First-principles data

1. Y substituting for Co at the sevenfold-coordinated CoSi2(001)/Si(001) interface, 0.84×10¹⁴/cm²: r2SCAN (remark: another sort of site lies lower; an idealized interface; this method failed its lab check) change in n-type Schottky barrier height (doped − undoped) -0.19 eV
2. I41/amd YSi2(103) on Ibam SiSe2(100): r2SCAN+rVV10 (remark: this method failed a lab check: work of separation) ideal work of separation 0.28 J m⁻²
3. junction between Al0.8125Ga0.1875P and GaP, strained to Al0.8125Ga0.1875P (001): HSE06 + spin-orbit coupling conduction-band edge of GaP above that of Al0.8125Ga0.1875P 0.423 eV, valence-band edge of Al0.8125Ga0.1875P above that of GaP -0.505 eV, theoretical band gap of Al0.8125Ga0.1875P 2.245 eV, theoretical band gap of GaP 2.163 eV
4. amorphous Al0.6P0.4O1.9 on InGaP2: dielectric-dependent PBE0 (remark: a learned potential made the glass; this method failed its lab check) theoretical insulator band gap 8.621 eV
5. SrSn(111)/Ca3SiO(100) stack: r2SCAN+rVV10 (remark: this method failed a lab check: work of separation) ideal work of separation 0.80 J m⁻²
6. BaSb2O6(10-12)/BaO(100) stack: r2SCAN+rVV10 ideal work of separation 1.10 J m⁻², d_min (film–substrate) 1.98 Å, interface dipole potential 2.36 eV
7. Si0.71875Ge0.28125/Ge0.90625Sn0.09375 on Ge(001): HSE06 + spin-orbit coupling conduction-band edge of Ge0.90625Sn0.09375 above that of Si0.71875Ge0.28125 0.491 eV, valence-band edge of Si0.71875Ge0.28125 above that of Ge0.90625Sn0.09375 -0.588 eV, theoretical band gap of Si0.71875Ge0.28125 0.556 eV, theoretical band gap of Ge0.90625Sn0.09375 0.459 eV
8. CaCN2(01-12)/BaF2(111) stack: r2SCAN+rVV10 ideal work of separation 0.70 J m⁻², d_min (film–substrate) 2.28 Å, interface dipole potential 0.15 eV